Simulation summary

Calculations on BaCa4Te5 in R-3m with r2SCAN+rVV10 yield a formation energy of -1.94 eV/atom.

Calculations on WPt8Cu in I4/mmm with r2SCAN meta-GGA yield a formation energy of -0.17 eV/atom.

Calculations on LiHg2AlO4 in P2/c with r2SCAN meta-GGA yield a formation energy of -1.59 eV/atom.

Calculations on MnCoPd2 in Fm-3m with r2SCAN meta-GGA yield a formation energy of -0.21 eV/atom.

Calculations on HgSO3F2 in P2_1/c with HSE06+D3 yield a formation energy of -1.38 eV/atom.

Calculations on PdTeS in P3m1 with r2SCAN+rVV10 yield a formation energy of -0.29 eV/atom.

With r2SCAN meta-GGA, we obtain for Y2Po2O7 in Fd-3m a formation energy of -2.27 eV/atom.

With r2SCAN+rVV10, we obtain for BaSr(O2)2 in P21/m a formation energy of -2.12 eV/atom.

With r2SCAN meta-GGA, we obtain for Sc4TiGe3 in P-31m a formation energy of -0.88 eV/atom.

Calculations on Sr6Mg13Sb13 in P-3 with r2SCAN meta-GGA yield a formation energy of -0.88 eV/atom.

With r2SCAN meta-GGA, we obtain for AgAl6O9 in P2/m a formation energy of -2.99 eV/atom.

Calculations on La2NiGeO6 in R-3 with r2SCAN+U yield a formation energy of -2.82 eV/atom.

Calculations on Fe19Ga3GeTe4 in Pmm2 with r2SCAN meta-GGA yield a formation energy of -0.02 eV/atom.

With r2SCAN meta-GGA, we obtain for LiMg6V6O13 in R-3 a formation energy of -2.62 eV/atom.

Calculations on Hf2TaO5N in Pca2_1 with HSE06 hybrid DFT yield a formation energy of -3.05 eV/atom.

Calculations on Sc4P3 in R-3m with r2SCAN meta-GGA yield a formation energy of -1.43 eV/atom.